Computed values

## all-amorphous Al$_{2}$O$_{3}$-on-InGa$_{3}$Zn$_{2}$O$_{8}$ stack, O atom (bonded to 4 Al at 1.89 to 2.13 Å; 2.6 Å from the defect's centre; 1.9 Å into the amorphous Al2O3 from the interface) at an O vacancy (charge 0; 1.9 Å into the amorphous Al2O3 from the interface) in a stack
PBEsol ΔSCF on HSE06 geometries results
remark: atoms' shifts narrowly missed their lab check; one small model of the interface
ΔE$_{B}$(O 1s) relative to the same atom in the defect-free system: 0.61 eV
initial-state term of ΔE$_{B}$(O 1s) relative to the same atom in the defect-free model: 0.69 eV
core-hole screening contribution to the O 1s shift with respect to the same atom in the absence of the defect: -0.08 eV

## HCl* → Cl* + H* bond scission on Al-terminated Al$_{3}$Ti (110) pre-covered with 11.4 Cl nm⁻², A = 1.4 nm²
optB88-vdW//rev-vdW-DF2 results
remark: the same calculation in rev-vdW-DF2 missed its lab check on clean surfaces' barriers; the surface itself rearranges; the layer rearranges into a lower form than its reference; an adsorbed state may be short-lived; the layer has a lower arrangement that the search missed; counts from the reactant's rearranged layer; the top may be too high, as its layer is in a higher form than the reactant's; may include a further rebuilding of the surface
activation barrier relative to the adsorbed reactant: 0.57 eV
reverse E$_{a}$ relative to isolated adsorbed products: 1.33 eV

## amorphous InGaZnO$_{4}$ slab bearing 6.9 OH per square nanometer of surface, band of the antisymmetric Si-Cl stretch of Cl bonded to Si (2 modes per cell) at the reacting site after the step O-Si(SiCl3)Cl2* + H2O → O-Si(SiCl3)Cl(OH)* + HCl (earlier: Si2Cl6 binds at O-H and loses Cl as HCl; SiCl3 = trichlorosilyl), simulation cell of 1.2 nm²
PBEsol results
remark: not checked against measurements; one small patch, and a learned potential made the glass; another conformer than in r2SCAN+rVV10; the product may have lower forms; rough, from few k-points
per-cell infrared absorption intensity summed over x and y in the surface plane: 280 km/mol

## a-InGaZnO (In:Ga:Zn = 2:1:2), O atom (bonded to 2 In, 1 Ga and 1 Zn; 3.36 Å from the defect) at interstitial H (charge +1; as a hydroxyl; nearest metals Ga at 2.4 Å, Zn at 2.4 Å, Ga at 2.9 Å, Zn at 3.0 Å and In at 3.3 Å)
LAK on r2SCAN geometries results
remark: such values missed their lab check; a learned potential made the glass
¹⁷O quadrupolar coupling constant C_Q: -2.42 MHz